Formula & Case & Theory & Mean length of the Sn atom's bonds to the host (as an adatom) [Å] & Mean length of the Sn atom's bonds to the host (in the top layer) [Å] \\
\hline
bare AlAs(110) & reaction Sn (adatom) + Al (top layer) → Sn (top layer) + Al (adatom) (incorporation of an adatom), 1.36 nm² surface cell & r2SCAN+rVV10 & 3.00 & 2.79 \\